First-principles data

| Compound | Symmetry | Case | Theory | Remark | Result | experimental value |
|---|---|---|---|---|---|---|
| In4Al2Sb3As3 | Pmm2 | - | PET-OMAD-S (machine-learned potential) | - | average volume per atom 29.4 Å³/atom | - |
| NiSi | Pmmn, #59 | +3.6% biaxial strain in the (010) plane, other dimensions held | DFT (PBEsol) | - | density of states within about 0.2 eV of the Fermi energy 0.306 states/eV per atom; average electron speed at the Fermi level 5.701 10⁵ m/s; E$_{strain}$ 34.90 meV per atom; average in-plane stress (σ$_{xx}$ + σ$_{yy}$)/2 (tensile > 0) 12.55 GPa | - |
| CoCu | P-6m2, #187 | on the lattice of RhCo | DFT (PBE) | - | computed band gap 0.00 eV | - |
| As4SeS | P-3m1 | - | rev-vdW-DF2 | - | average volume per atom 21.6 Å³/atom | - |
| AlNaO$_{4}$Si | P6$_{3}$, #173 | - | HSE06@PBE | - | computed direct gap E$_{g}$,dir 5.796 eV | - |
| GeN$_{4}$Pb$_{2}$Si | P3m1, #156 | -1% biaxial strain in the (0001) plane | r2SCAN+rVV10 | - | average volume per atom 15.5 Å³/atom | - |
| TaTi2VSi4 | Pmm2 | at 12 GPa | DFT (PBEsol) | - | average volume per atom 13.3 Å³/atom | - |
| AlBN$_{2}$ | P-3m1, #164 | - | HSE06@PBE | - | computed direct gap E$_{g}$,dir 3.590 eV | - |
| CuAu-type CuInSe$_{2}$ | - | +1% biaxial strain in the (001) plane | rSCAN | - | E$_{strain}$ 0.836 meV per atom; average in-plane stress (σ$_{xx}$ + σ$_{yy}$)/2 (tensile > 0) 0.644 GPa | - |
| RuNiSi2 | P4/mmm | at 6 GPa | DFT (r2SCAN) | - | average volume per atom 11.4 Å³/atom | - |
| O$_{8}$Sn$_{3}$Ti | Immm, #71 | - | PET-OMat-S (machine-learned potential) | - | average volume per atom 12.1 Å³/atom | - |
| CHfNTi | P4/mmm, #123 | +1.5% biaxial strain in the (001) plane | DFT (LDA) | - | computed band gap 0.00 eV | - |
| CsCl-type BrRb | - | +1.5% uniaxial strain along [110] | SevenNet-l3i5+D3(BJ) (machine-learned potential) | - | E$_{strain}$ 0.477 meV per atom; σ$_{uniaxial}$ (tensile > 0) 0.287 GPa | - |
| O$_{6}$PbSnSr$_{2}$ | C2/m, #12 | +3% biaxial strain in the (001) plane | rev-vdW-DF2 | - | computed direct gap E$_{g}$,dir 0.856 eV | - |
| TiTaC2 | P4/mmm | - | DFT (r2SCAN) | - | density of states within about 0.2 eV of the Fermi energy 0.280 states/eV per atom; average electron speed at the Fermi level 7.206 10⁵ m/s; G$_{H}$ 231.3 GPa; Hill Young's modulus E$_{H}$ 553.7 GPa; elastic stiffness coefficient c$_{11}$ 601.6 GPa; elastic stiffness coefficient c$_{12}$ 185.3 GPa | - |
| TiRu3CN3 | P3m1 | - | PET-OMat-S (machine-learned potential) | - | lowest zone-centre optic mode frequency (negative when imaginary) -118.7 cm⁻¹ | - |
| ZrS2 | P42/nmc | - | MACE-MPA-0 (machine-learned potential) | - | ΔH$_{f}$ -1.31 eV per atom | ZrS2 (P-3m1): formation enthalpy = -135.3 kcal/mol (298 K) |
| NaLiMn3O6 | C2 | +1% uniaxial strain along [100] | DFT (PBEsol) | - | maximum first-shell bond length around manganese 2.193 Å; ⟨ε$_{⊥}$⟩ -0.172 % | - |
| SnReS₄ | P2/m, No. 10 | - | DFT (PBE) | - | density of states within about 0.2 eV of the Fermi energy 0.615 states/eV per atom | - |
| AlInN$_{2}$ | Cm, #8 | - | DFT (PBE) | doubtful: it includes the strain energy of another functional's geometry | ΔH$_{f}$ -0.57 eV per atom | - |
| HfSSe | P2/m, #10 | - | r2SCAN+D3(BJ) | - | ρ$_{calc}$ 6.715 g/cm3; mean NN distance 2.583 Å; cell length a 6.083 Å; cell length b 3.689 Å; c 6.383 Å; β (conventional cell) 91.21 degrees | - |
| BaCaNb$_{2}$O$_{6}$ | P4/mmm, #123 | - | DFT (LDA) | doubtful | density of states within about 0.2 eV of the Fermi energy 0.247 states/eV per atom | - |
| O$_{2}$Ti | P4$_{2}$/nmc, #137 | on the lattice of HfO2 | DFT (PBEsol) | - | lowest zone-centre optic mode frequency (negative when imaginary) -124.2 cm⁻¹; average electronic part of the relative permittivity 8.718; directionally averaged long-wavelength refractive index 2.953; double refraction (n$_{e}$ − n$_{o}$) -0.580 | unstrained O2Ti (phase not stated): refractive index = 2.9 (at 488 nm, 298 K); unstrained O2Ti (rutile, P42/mnm): electronic permittivity = 7.37 (weighted mean over directions), size of the birefringence = 0.287 (visible) |
| Cs$_{2}$I$_{6}$PbSn | P4/m, #83 | -1.2% biaxial strain in the (001) plane | DFT (PBEsol) | - | average volume per atom 45.4 Å³/atom | - |